Task: estimate the HSE06 on r²SCAN geometries result for an In atom (bonded to 5 O; to 6 O without the defect; 2.64 Å from the defect) at an O vacancy holding one H (charge -1; as H on metal; the missing O was bonded to 2 In and 1 Ga; nearest metals Ga at 2.0 Å, In at 2.6 Å, In at 2.9 Å, Ga at 2.9 Å and Zn at 3.3 Å) in amorphous InGaZnO4 with a low mass density of 5.53 g cm⁻³ (remark: such values missed their lab check, which had only other elements; a learned potential made the glass; metals trap two of the electrons, and in HSE06 such forms are almost never as stable as charge +1).
Answer: quadrupole coupling C_Q of ¹¹⁵In 239 MHz

Task: estimate the DD-PBE0 on HSE06 geometries result for the B_{Si}–Vac_{O} complex in alpha-quartz silicon dioxide (charge 0, spin 1/2, about C1 symmetry).
Answer: net spin on all the B atoms 0.02 electrons, net spin on all the O atoms 0.25 electrons and net spin on all the Si atoms 0.73 electrons